Calculations on missing O atom with F added, near the boundary of amorphous Al2O3 on amorphous SiO2 (0.5 Å from interface 2 on the amorphous Al2O3 side) with hybrid DFT (HSE06) (remark: one site in one model; this method missed its lab check) yield a transition level above valence band of amorphous Al2O3 (+1/-1) of 4.64 eV.